DFT results

When Bi1 Ca1 O3 in P21/c is calculated with HSE, the atomic volume is 14.3 Å^3/atom.
When Sb substituting for Mg in Ba2MgH6 in Fm-3m (1 in 8) is calculated with SCAN+rVV10 (remark: doubtful: it includes the strain energy of another functional's geometry), the ΔE_sub is 5.17 eV.